Calculated properties

| Formula | Case | Method | Remark | in-plane optical dielectric constant (perpendicular to c) | Optical dielectric constant along the c-axis |
|---|---|---|---|---|---|
| wurtzite AlN with Er on 50% of the cation sites | stress-free, one quasi-random Al24Er24N48 cell | HSE06 hybrid DFT | the same calculation in r2SCAN+rVV10 missed its lab check | 5.12 | 5.31 |
| Zn-Si co-doped wurtzite AlN with 16.7% Zn and 16.7% Si on the cation sites | fully relaxed, single Al32Zn8Si8N48 SQS | DFT (PBEsol) | the same calculation in r2SCAN+rVV10 missed its lab check | 4.86 | 5.09 |
| Mg-Ti co-doped wurtzite GaN with 12.5% Mg and 12.5% Ti on the cation sites | fully relaxed, single Ga36Mg6Ti6N48 SQS | r2SCAN meta-GGA | the same calculation in r2SCAN+rVV10 missed its lab check | 5.68 | 5.94 |
| hexagonal wurtzite AlN having Ca on 18.8% of its cation sites and compensating vacancies on 6.25% of its N sites | fully relaxed, single Al39Ca9N45 SQS | DFT (PBEsol) | the same calculation in r2SCAN+rVV10 missed its lab check | 5.23 | 5.50 |
| Y-doped wurtzite AlN (25% of cations replaced), dopants in full columns along [0001] | fully relaxed Al36Y12N48 supercell | r2SCAN meta-GGA | the same calculation in r2SCAN+rVV10 missed its lab check | 4.98 | 4.92 |
| Sr-Ge co-doped wurtzite AlN with 4.17% Sr and 4.17% Ge on the cation sites | fully relaxed, single Al44Sr2Ge2N48 SQS | DFT-LDA | the same calculation in r2SCAN+rVV10 missed its lab check | 4.66 | 4.83 |
| wz-Al0.75Sc0.25N with Zr and compensating vacancies on 18.8% and 6.25% of the cation lattice sites, respectively | fully relaxed, single Al24Sc12Zr9N48 SQS | r2SCAN+rVV10 | this method missed its lab check | 5.58 | 5.95 |
| wurtzite ZnO with Mg on 4.17% of the cation sites | stress-free, one quasi-random Zn46Mg2O48 cell | DFT (PBEsol) | the same calculation in r2SCAN+rVV10 missed its lab check | 5.06 | 5.12 |
| In-doped wurtzite AlN with In on 4.17% of cation sites | fully relaxed, single Al46In2N48 SQS | r2SCAN meta-GGA | the same calculation in r2SCAN+rVV10 missed its lab check | 4.27 | 4.46 |
| wurtzite GaN carrying Zn on the cation sublattice at 8.33% site occupancy and O on the anion sublattice at 8.33% site occupancy | fully relaxed, single Ga44Zn4N44O4 SQS | DFT (PBEsol) | the same calculation in r2SCAN+rVV10 missed its lab check | 5.80 | 5.99 |
| In-doped wurtzite GaN with In on 33.3% of cation sites | (0001) epitaxial film, -2% biaxial strain, alloy modeled by one Ga32In16N48 SQS | DFT-LDA | the same calculation in r2SCAN+rVV10 missed its lab check | 6.37 | 6.74 |
| wurtzite-structure Al0.67Sc0.33N with 6.25% anion-site occupancy by oxygen and 2.08% charge-compensating metal-site vacancies | fully relaxed, single Al31Sc16N45O3 SQS | DFT (PBEsol) | the same calculation in r2SCAN+rVV10 missed its lab check | 5.26 | 5.50 |
| wurtzite Al0.67Sc0.33N with Ga on 8.33% of the cation sites | (0001) film at -1% biaxial strain, one quasi-random Al28Sc16Ga4N48 cell | DFT-LDA | the same calculation in r2SCAN+rVV10 missed its lab check | 5.44 | 5.71 |
| wurtzite GaN with Sc on 41.7% of the cation sites, with the dopants filling whole columns along c | stress-free, Ga28Sc20N48 cell | r2SCAN meta-GGA | the same calculation in r2SCAN+rVV10 missed its lab check | 5.81 | 5.91 |
| Mg-Sn co-doped wurtzite GaN with 8.33% Mg and 8.33% Sn on the cation sites | fully relaxed, single Ga40Mg4Sn4N48 SQS | HSE06 hybrid DFT | the same calculation in r2SCAN+rVV10 missed its lab check | 5.18 | 5.34 |
| wurtzite Ga0.75Sc0.25N with B on 4.17% of the cation sites | stress-free, one quasi-random Ga34Sc12B2N48 cell | r2SCAN meta-GGA | the same calculation in r2SCAN+rVV10 missed its lab check | 5.71 | 5.89 |
| Ca-Hf co-doped wurtzite GaN with 4.17% Ca and 4.17% Hf on the cation sites | fully relaxed, single Ga44Ca2Hf2N48 SQS | r2SCAN meta-GGA | the same calculation in r2SCAN+rVV10 missed its lab check | 5.49 | 5.67 |
| Sc-doped wurtzite GaN with Sc on 16.7% of cation sites | (0001) epitaxial film, -3% biaxial strain, alloy modeled by one Ga40Sc8N48 SQS | DFT (PBEsol) | the same calculation in r2SCAN+rVV10 missed its lab check | 5.92 | 6.25 |
| Be-doped wurtzite Zn0.67Mg0.33O with Be on 16.7% of cation sites | fully relaxed, single Zn24Mg16Be8O48 SQS | r2SCAN meta-GGA | the same calculation in r2SCAN+rVV10 missed its lab check | 3.44 | 3.52 |
| Y-doped wurtzite Al0.67Sc0.33N with Y on 2.08% of cation sites | fully relaxed, single Al31Sc16YN48 SQS | r2SCAN+rVV10 | this method missed its lab check | 5.04 | 5.26 |
| La-doped wurtzite Al0.75Sc0.25N with La on 2.08% of cation sites | fully relaxed, single Al35Sc12LaN48 SQS | HSE06 hybrid DFT | the same calculation in r2SCAN+rVV10 missed its lab check | 4.71 | 4.87 |
| wz-ZnO with Hf and compensating vacancies on 4.17% and 4.17% of the cation lattice sites, respectively | fully relaxed, single Zn44Hf2O48 SQS | r2SCAN meta-GGA | the same calculation in r2SCAN+rVV10 missed its lab check | 4.22 | 4.29 |
| Sc-doped wurtzite AlN with Sc on 41.7% of cation sites | (0001) epitaxial film, +1% biaxial strain, alloy modeled by one Al28Sc20N48 SQS | DFT-LDA | the same calculation in r2SCAN+rVV10 missed its lab check | 5.63 | 6.04 |